Simulation summary

## 8H-SiC (P63mc), (11-20) surface, ending in SiC over SiC
r2SCAN results
filled surface states above valence top: 0.48 eV
empty surface states below conduction bottom: 0.72 eV
tensile surface stress averaged over directions: -1.1 N/m

## TlF3(100) surface (Pnma), F termination above 2 F, Tl and F
r2SCAN results
filled surface states above valence top: 0.51 eV
tensile surface stress averaged over directions: 0.3 N/m

## CaY2Se2S2(10-1) surface (P2/m), a half layer of YS2 termination above Se
r2SCAN+rVV10 results
filled surface states above valence top: 0.68 eV
tensile surface stress averaged over directions: 0.8 N/m

## MnHP2O7(001) surface (P21/c), Mn termination above HO4
r2SCAN+U results
filled surface states above valence top: 0.52 eV
tensile surface stress averaged over directions: -0.9 N/m

## Mg4P6N12S (I-43m), (110) surface, ending in half a plane of P over 2 N
r2SCAN results
filled surface states above valence top: 1.59 eV
empty surface states below conduction bottom: 2.23 eV
tensile surface stress averaged over directions: 0.2 N/m

## 2H delafossite CuCrO2(10-10) surface, CuO2 termination above 2 Cr
r2SCAN+U results
filled surface states above valence top: 0.41 eV
empty surface states below conduction bottom: 0.32 eV
tensile surface stress averaged over directions: 0.8 N/m

## BaSrMgAsP(100) surface (Cmc21), BaSrMgAsP termination above BaSrMgAsP
r2SCAN+rVV10 results
filled surface states above valence top: 0.21 eV
tensile surface stress averaged over directions: -0.1 N/m

## RbLiF2(110) surface (C2/c), Li termination above F
r2SCAN results
filled surface states above valence top: 0.47 eV
tensile surface stress averaged over directions: 0.3 N/m

## Na2Si2O5(10-2) surface (P21/c), Na termination above 2 O
r2SCAN results
filled surface states above valence top: 0.53 eV
empty surface states below conduction bottom: 0.24 eV
tensile surface stress averaged over directions: 0.3 N/m

## Rb3Mn2Cl7(101) surface (I4/mmm), a half layer of Cl termination above MnCl, Cl and Rb
r2SCAN+U+rVV10 results
filled surface states above valence top: 0.14 eV
empty surface states below conduction bottom: 0.23 eV
tensile surface stress averaged over directions: 0.1 N/m

## HgZn3S4(010) surface (Pmn21), Zn2S2 termination above S
r2SCAN results
filled surface states above valence top: 0.12 eV
tensile surface stress averaged over directions: 0.0 N/m

## SmSF (P4/nmm), (101) surface, ending in S over F
r2SCAN results
remark: 4f levels left out
filled surface states above valence top: 0.28 eV
tensile surface stress averaged over directions: 2.5 N/m